DFT results

| crystal | space group | case | theory | volume [Å³/atom] |
|---|---|---|---|---|
| In5BP6 | C2/m | at 15 GPa | DFT (PBEsol) | 16.5 |